Calculated properties

According to r2SCAN, LaGa3O3 (space group P21) has a density of 6.46 g/cm³, an energy above competing phases of 68 meV/atom, a cohesive energy of 5.05 eV/atom and a states at Fermi level of 0.09 per eV per atom. According to r2SCAN+U, SrMnWO6 (space group F-43m) has a net magnetic moment of 0.00 μB/atom.